Calculated properties

| formula | case | method | remark | tilt of the defect B atom's oscillation direction away from the c-axis [degrees] |
|---|---|---|---|---|
| hexagonal gallium(III) nitride | Be atom occupying a Ga lattice site neighboring a B atom occupying a Ga lattice site, charge 0, Cs symmetry, local vibrational mode: the 4th highest of 11 | r²SCAN | may lie within the host's longitudinal optical band | 88 |